r²SCAN run on SrCrCoPdP₃ [#63] finished: magnetic moment per atom = 0.00 Bohr magnetons per atom
r²SCAN+rVV10 run on BaMgSn₂Se₆ [#19] finished: magnetic moment per atom = 0.00 Bohr magnetons per atom
r²SCAN+rVV10 run on Cu₃VS₃ [#3] finished: magnetic moment per atom = 0.01 Bohr magnetons per atom
r²SCAN run on ordered Sc₀.₅Ga₀.₅N [#156] (remark: the magnetic order is undecided) finished: magnetic moment per atom = 0.01 Bohr magnetons per atom
r²SCAN run on NaMn₂Ge₂ [#139] finished: magnetic moment per atom = 0.00 Bohr magnetons per atom
r²SCAN+rVV10 run on BiCu(CO₃)₂ [#152] finished: magnetic moment per atom = 0.00 Bohr magnetons per atom
r²SCAN+rVV10 run on LiScCrAs₂ [#62] finished: magnetic moment per atom = 0.00 Bohr magnetons per atom
r²SCAN+rVV10 run on HfMo2O6 [P21/c] finished: magnetic moment per atom = 0.00 Bohr magnetons per atom
r²SCAN run on Ca₂Cu₂Te₃ [#62] finished: magnetic moment per atom = 0.00 Bohr magnetons per atom
r²SCAN run on Ge₂WN₄ [#194] finished: magnetic moment per atom = 0.00 Bohr magnetons per atom
r²SCAN run on MgMn₂₂B₆ [#225] (remark: the magnetic order is undecided) finished: magnetic moment per atom = 0.14 Bohr magnetons per atom
r²SCAN run on Os3IrB4 [P-6m2] finished: magnetic moment per atom = 0.00 Bohr magnetons per atom